| formula | space group | functional | result |
|---|---|---|---|
| Sc4MgO | C2/c | r2SCAN | Sc 3d projected DOS at the Fermi level (states/eV per Sc atom) 1.10; O 2p projected DOS at the Fermi level (states/eV per O atom) 0.042 |
| Cu3AsS4 | P-43m | r2SCAN | Cu 3d projected DOS at the Fermi level (states/eV per Cu atom) 0.25; As 4s projected DOS at the Fermi level (states/eV per As atom) 0.076; As 4p projected DOS at the Fermi level (states/eV per As atom) 0.035; S 3p projected DOS at the Fermi level (states/eV per S atom) 0.25 |
| BaAl11 | I41/amd | r2SCAN | Ba 5d projected DOS at the Fermi level (states/eV per Ba atom) 0.45; Al 3p projected DOS at the Fermi level (states/eV per Al atom) 0.29 |
| ZrPdPt2 | P4/mmm | r2SCAN | Zr 4d projected DOS at the Fermi level (states/eV per Zr atom) 0.23; Pd 4d projected DOS at the Fermi level (states/eV per Pd atom) 0.056; Pt 5d projected DOS at the Fermi level (states/eV per Pt atom) 0.030 |
| NbCrSi | Pnma | r2SCAN | Nb 4d projected DOS at the Fermi level (states/eV per Nb atom) 0.34; Cr 3d projected DOS at the Fermi level (states/eV per Cr atom) 0.31; Si 3p projected DOS at the Fermi level (states/eV per Si atom) 0.053 |
| GaTi4S8 | F-43m | r2SCAN | Ga 4s projected DOS at the Fermi level (states/eV per Ga atom) 0.024; Ga 4p projected DOS at the Fermi level (states/eV per Ga atom) 0.031; Ti 3d projected DOS at the Fermi level (states/eV per Ti atom) 0.54; S 3p projected DOS at the Fermi level (states/eV per S atom) 0.040 |
| La3Ni3In8 | C2/m | r2SCAN | La 5d projected DOS at the Fermi level (states/eV per La atom) 0.74; La 4f projected DOS at the Fermi level (states/eV per La atom) 0.095; Ni 3d projected DOS at the Fermi level (states/eV per Ni atom) 0.58; In 5s projected DOS at the Fermi level (states/eV per In atom) 0.041; In 5p projected DOS at the Fermi level (states/eV per In atom) 0.30 |
| Mg3Cu5 | P4/mmm | r2SCAN | Cu 3d projected DOS at the Fermi level (states/eV per Cu atom) 0.068 |
| NbNiCu | Imm2 | r2SCAN | Nb 4d projected DOS at the Fermi level (states/eV per Nb atom) 0.75; Ni 3d projected DOS at the Fermi level (states/eV per Ni atom) 0.53; Cu 3d projected DOS at the Fermi level (states/eV per Cu atom) 0.091 |
| Ag4AuBi | Pmma | r2SCAN | Ag 4d projected DOS at the Fermi level (states/eV per Ag atom) 0.038; Au 5d projected DOS at the Fermi level (states/eV per Au atom) 0.060; Bi 6s projected DOS at the Fermi level (states/eV per Bi atom) 0.026; Bi 6p projected DOS at the Fermi level (states/eV per Bi atom) 0.55 |
| MnPtAl | P63/mmc | r2SCAN | Mn 3d projected DOS at the Fermi level (states/eV per Mn atom) 0.27; Pt 5d projected DOS at the Fermi level (states/eV per Pt atom) 0.18; Al 3p projected DOS at the Fermi level (states/eV per Al atom) 0.30 |
| Mg4Rh2PdAu | R-3m | r2SCAN | Rh 4d projected DOS at the Fermi level (states/eV per Rh atom) 0.19; Pd 4d projected DOS at the Fermi level (states/eV per Pd atom) 0.067; Au 5d projected DOS at the Fermi level (states/eV per Au atom) 0.024 |
| Y5Mg4Ru | P4/mmm | r2SCAN | Y 4d projected DOS at the Fermi level (states/eV per Y atom) 1.11; Ru 4d projected DOS at the Fermi level (states/eV per Ru atom) 0.32 |
| In3S4 | Fd-3m | r2SCAN | In 5s projected DOS at the Fermi level (states/eV per In atom) 0.31; In 5p projected DOS at the Fermi level (states/eV per In atom) 0.12; S 3p projected DOS at the Fermi level (states/eV per S atom) 0.16 |
| SrMnBi2 | I4/mmm | r2SCAN+rVV10 | Sr 4d projected DOS at the Fermi level (states/eV per Sr atom) 0.29; Mn 3d projected DOS at the Fermi level (states/eV per Mn atom) 0.033; Bi 6s projected DOS at the Fermi level (states/eV per Bi atom) 0.005; Bi 6p projected DOS at the Fermi level (states/eV per Bi atom) 0.20 |
| RbYbHfF7 | Cmcm | r2SCAN | Yb 5d projected DOS at the Fermi level (states/eV per Yb atom) 0.002; Yb 4f projected DOS at the Fermi level (states/eV per Yb atom) 0.94; Hf 5d projected DOS at the Fermi level (states/eV per Hf atom) 0.001; F 2p projected DOS at the Fermi level (states/eV per F atom) 0.001 |
| Y2PtSn | P21/m | r2SCAN | Y 4d projected DOS at the Fermi level (states/eV per Y atom) 0.27; Pt 5d projected DOS at the Fermi level (states/eV per Pt atom) 0.076; Sn 5s projected DOS at the Fermi level (states/eV per Sn atom) 0.009; Sn 5p projected DOS at the Fermi level (states/eV per Sn atom) 0.24 |
| In2BiAs | I-42d | r2SCAN+rVV10 | In 5s projected DOS at the Fermi level (states/eV per In atom) 0.00; In 5p projected DOS at the Fermi level (states/eV per In atom) 0.001; Bi 6s projected DOS at the Fermi level (states/eV per Bi atom) 0.00; Bi 6p projected DOS at the Fermi level (states/eV per Bi atom) 0.008; As 4s projected DOS at the Fermi level (states/eV per As atom) 0.00; As 4p projected DOS at the Fermi level (states/eV per As atom) 0.006 |
| Sr4PtAu | P4/mmm | r2SCAN | Sr 4d projected DOS at the Fermi level (states/eV per Sr atom) 0.63; Pt 5d projected DOS at the Fermi level (states/eV per Pt atom) 0.061; Au 5d projected DOS at the Fermi level (states/eV per Au atom) 0.023 |
| Ba2GaAl7 | P-4m2 | r2SCAN | Ba 5d projected DOS at the Fermi level (states/eV per Ba atom) 0.20; Ga 4s projected DOS at the Fermi level (states/eV per Ga atom) 0.069; Ga 4p projected DOS at the Fermi level (states/eV per Ga atom) 0.15; Al 3p projected DOS at the Fermi level (states/eV per Al atom) 0.17 |
| ZrTiCu | P4/mmm | r2SCAN | Zr 4d projected DOS at the Fermi level (states/eV per Zr atom) 0.39; Ti 3d projected DOS at the Fermi level (states/eV per Ti atom) 0.64; Cu 3d projected DOS at the Fermi level (states/eV per Cu atom) 0.071 |
| Ni3Pd2Pt | P-1 | r2SCAN | Ni 3d projected DOS at the Fermi level (states/eV per Ni atom) 1.10; Pd 4d projected DOS at the Fermi level (states/eV per Pd atom) 0.58; Pt 5d projected DOS at the Fermi level (states/eV per Pt atom) 0.55 |
| Ca2PtAu | P21/m | r2SCAN | Ca 3d projected DOS at the Fermi level (states/eV per Ca atom) 0.24; Pt 5d projected DOS at the Fermi level (states/eV per Pt atom) 0.10; Au 5d projected DOS at the Fermi level (states/eV per Au atom) 0.030 |
| Sc5AgGa2 | I4/mcm | r2SCAN | Sc 3d projected DOS at the Fermi level (states/eV per Sc atom) 1.11; Ag 4d projected DOS at the Fermi level (states/eV per Ag atom) 0.036; Ga 4s projected DOS at the Fermi level (states/eV per Ga atom) 0.017; Ga 4p projected DOS at the Fermi level (states/eV per Ga atom) 0.21 |
| Cr2Sb3 | C2/m | r2SCAN | Cr 3d projected DOS at the Fermi level (states/eV per Cr atom) 0.35; Sb 5s projected DOS at the Fermi level (states/eV per Sb atom) 0.021; Sb 5p projected DOS at the Fermi level (states/eV per Sb atom) 0.30 |
| Ag3Te2 | Ibam | r2SCAN | Ag 4d projected DOS at the Fermi level (states/eV per Ag atom) 0.13; Te 5s projected DOS at the Fermi level (states/eV per Te atom) 0.010; Te 5p projected DOS at the Fermi level (states/eV per Te atom) 0.81 |
| Ni8Pt | I4/mmm | r2SCAN | Ni 3d projected DOS at the Fermi level (states/eV per Ni atom) 1.18; Pt 5d projected DOS at the Fermi level (states/eV per Pt atom) 0.51 |
| FeIr5 | P2/m | r2SCAN | Fe 3d projected DOS at the Fermi level (states/eV per Fe atom) 0.54; Ir 5d projected DOS at the Fermi level (states/eV per Ir atom) 0.75 |
| La3Ga4Ge | I4/mcm | r2SCAN | La 5d projected DOS at the Fermi level (states/eV per La atom) 0.60; La 4f projected DOS at the Fermi level (states/eV per La atom) 0.090; Ga 4s projected DOS at the Fermi level (states/eV per Ga atom) 0.022; Ga 4p projected DOS at the Fermi level (states/eV per Ga atom) 0.32; Ge 4s projected DOS at the Fermi level (states/eV per Ge atom) 0.007; Ge 4p projected DOS at the Fermi level (states/eV per Ge atom) 0.70 |
| Cr5Ge3C | P63/mcm | r2SCAN | Cr 3d projected DOS at the Fermi level (states/eV per Cr atom) 0.89; Ge 4s projected DOS at the Fermi level (states/eV per Ge atom) 0.029; Ge 4p projected DOS at the Fermi level (states/eV per Ge atom) 0.15; C 2p projected DOS at the Fermi level (states/eV per C atom) 0.14 |
| Ba3BiAs | Cmmm | r2SCAN+rVV10 | Ba 5d projected DOS at the Fermi level (states/eV per Ba atom) 0.008; Bi 6s projected DOS at the Fermi level (states/eV per Bi atom) 0.003; Bi 6p projected DOS at the Fermi level (states/eV per Bi atom) 0.023; As 4s projected DOS at the Fermi level (states/eV per As atom) 0.00; As 4p projected DOS at the Fermi level (states/eV per As atom) 0.008 |
| CaSc2Ni2 | P4/mbm | r2SCAN | Ca 3d projected DOS at the Fermi level (states/eV per Ca atom) 0.47; Sc 3d projected DOS at the Fermi level (states/eV per Sc atom) 0.83; Ni 3d projected DOS at the Fermi level (states/eV per Ni atom) 0.32 |